Simulation summary

Ge (space group Fd-3m), interstitial Cl at the 90° Shockley partial, Burgers vector 1/6⟨112⟩, line along ⟨110⟩, glide plane (111), core structure: glide set, with the single-period reconstruction, one defect per 16.1 Å of line by r2SCAN meta-GGA => distance from Cl to its nearest atom (in the bulk, charge +1) 2.27 Å, Löwdin charge of Cl (in the bulk, charge +1) -0.06 e